Q: What does HSE06@PBE give for hexagonal ordered InSe$_{0.75}$S$_{0.25}$ (P-6m2)?
A: The theoretical E$_{gap}$ is 0.9 eV.

Q: What does PBE0@PBE give for hexagonal ordered Si$_{0.5}$Ge$_{0.5}$ (P6$_{3}$mc)?
A: The theoretical E$_{gap}$ is 1.4 eV.
Experimentally, Si0.5Ge0.5 (alloy, amorphous) has an optical gap of 1.43 eV (film, hydrogenated a-Si,Ge:H, about 50 at.% Ge, magnetron sputtered, Tauc plot).